{"formula": "NbGaGe", "sg": "Fdd2", "case": "(110) surface", "xc": "r²SCAN", "remark": "on (110), with the saddle 0.21 eV below the gas", "Ea(H₂(g) dissociative adsorption, r2SCAN) [eV]": 0}
{"formula": "orthorhombic SnTi₈O(0 0 1) surface", "sg": "C222₁, No. 20", "xc": "GGA-PBEsol", "surface energy γ [J m-2]": 1.94}